CH$_{2}$NH adsorbed at the Si-terminated (011) face of MnP-structured RhSi, with axes b < a < c by rev-vdW-DF2 (remark: this method missed its lab check) → ΔE$_{ads}$ (negative for stable adsorption) -1.50 eV, formation energy E$_{f}$ with respect to gaseous CH$_{4}$, NH$_{3}$ and H$_{2}$ 0.91 eV
1,4-di-tert-butyl-1,4-diazabutadiene adsorbed on bare Cu(111), coverage 0.67 per nm², intact by rev-vdW-DF2 (remark: the same calculation in r2SCAN+rVV10 missed its lab check) → binding energy to the surface (negative if bound) -1.10 eV
AlMe2(OiPr) adsorbed on amorphous SiO2 with 4.1 OH per nm², 0.69 intact molecules per nm² by rev-vdW-DF2//r2SCAN+rVV10 (remark: the same calculation in r2SCAN+rVV10 missed its lab check; one small patch, and a learned potential made the glass; counts from the monomer, though the vapour can be largely dimers; the surface is metastable, as it has a lower form; at best metastable, as a reacted form is lower in r2SCAN+rVV10) → binding energy to the surface (negative if bound) -1.65 eV
phenol adsorbed on bare NiSi(010), in the setting Pnma, whose b is the shortest axis, 0.89 intact molecules per nm² by r2SCAN+rVV10 (remark: not checked against measurements; the thin slab distorts; the surface is metastable, as it has a lower form) → binding energy to the surface (negative if bound) -1.77 eV
Hf(NMe2)4 adsorbed on bare MgO(100), 0.71 intact molecules per nm² by ωB97M-V//r2SCAN+rVV10 (remark: not checked against measurements) → binding energy to the surface (negative if bound) -2.02 eV
pyridine adsorbed on bare cubic TaN(100), distorted, coverage 0.65 per nm², intact by r2SCAN+rVV10 (remark: this method missed its lab check; the thin slab distorts; the surface is metastable, as it has a lower form) → binding energy to the surface (negative if bound) -2.51 eV
CH$_{3}$-precovered Mo(110) (5.3 CH$_{3}$ per nm²) with adsorbed CH$_{4}$, surface cell area 1.12 nm² by RPBE//rev-vdW-DF2 (remark: the same calculation in rev-vdW-DF2 missed its lab check on clean surfaces) → ΔE$_{ads}$ (negative for stable adsorption) 0.07 eV, adsorption energy penalty vs. the clean surface (positive = weaker binding) -0.01 eV
SiMe2(NMe2)2 adsorbed on hydroxylated rutile SnO2(110), with 4.7 terminal OH and 4.7 bridging OH per nm², 0.78 intact molecules per nm² by r2SCAN+rVV10 (remark: not checked against measurements; depends on the slab's thickness) → binding energy to the surface (negative if bound) -0.80 eV